{"compound": "CrAsP", "space_group": "C2/m", "method": "r²SCAN", "formation energy [eV/atom]": -0.20}
{"compound": "TaWMo", "space_group": "Fmm2", "system": "(001) surface", "method": "r2SCAN+rVV10", "surface energy [J/m^2]": 3.36}
{"compound": "PaIrZn", "space_group": "Pnma", "method": "the learned potential PET-MAD, at its own relaxed structure and not DFT's", "volume V after geometry optimisation with a machine-learned force field [Å³/atom]": 18.86, "formation energy from a machine learning potential at its own optimized geometries [eV/atom]": -0.901, "MLIP energy above competing phases (MLIP-relaxed structures) [meV/atom]": -4}
{"compound": "Ir2BaGe2", "space_group": "I4/mmm, no. 139", "method": "GGA-PBE", "ρ_calc [g cm⁻³]": 10.28, "formation energy ΔEcp relative to the most competing phases [meV/atom]": -82, "cohesion energy [eV/atom]": 5.41, "D(EF) [per eV per atom]": 0.23}
{"compound": "HgOsY2", "space_group": "Fm-3m, no. 225", "method": "r2SCAN+rVV10", "formation energy [eV/atom]": -0.32}
{"compound": "lithium indate", "space_group": "I41/amd, no. 141", "method": "r2SCAN+rVV10", "formation energy [eV/atom]": -2.00}
{"compound": "scheelite-type hafnium germanate", "method": "r2SCAN with spin-orbit coupling, ΔSCF scaled to measurement", "A-band excitation energy of Bi(III) [eV]": 4.70}
{"compound": "chalcopyrite BeSiAs2", "space_group": "I-42d, no. 122", "method": "HSE", "calculated energy gap [eV]": 1.66}